DFT results

Formula, Symmetry, Method, Formation energy from the elements [eV atom⁻¹]
trigonal Re1 S6 Se2 W3, P3m1, PBE+D3(BJ), -0.73